DFT results

1. triclinic C₃₀H₂₆MnN₄O₄S₂ (P1̄, no. 2): r²SCAN+rVV10 distance to the next valence band of its spin 0.66 eV, distance to the valence top of the other spin 0.77 eV
2. orthorhombic MnCu₆Au₅ (Immm, no. 71): DFT-r2SCAN magnetic moment 0.35 μB per atom